Q: What does BEEF-vdW give for a neutral Se vacancy in Ba4BiSe2 in I41/amd (28-atom cell, from the pure elements) (remark: doubtful: it includes the strain energy of another functional's geometry)?
A: The defect formation energy is 4.48 eV.